Computed values

With DFT (r2SCAN), we obtain for AuPtPd in C2/m, #12 a volume per atom of 16 A^3/atom. With r²SCAN+rVV10, we obtain for C14H12N2O2 in Pc, #7 a volume per atom of 9 A^3/atom. With DFT (r2SCAN), we obtain for filled skutterudite Co4LaSb12 a volume per atom of 23 A^3/atom. With r²SCAN+rVV10, we obtain for Sr4Se3S in P2/c a volume per atom of 30 A^3/atom.